Task: estimate the r²SCAN result for an O atom (bonded to 2 Ga and 1 Zn; 2.74 Å from the defect) at an O vacancy holding one H (charge -1; as H on metal; the missing O was bonded to 1 In and 2 Ga; nearest metals Ga at 1.5 Å, Zn at 1.6 Å, Zn at 2.3 Å, Ga at 2.5 Å and Ga at 3.0 Å) in InGaZnO4 in the amorphous phase (remark: such values missed their lab check; a learned potential made the glass; metals trap two of the electrons, and in HSE06 such forms are almost never as stable as charge +1).
Answer: ¹⁷O quadrupole coupling constant (C_Q) 4.12 MHz and electric field gradient asymmetry parameter 0.10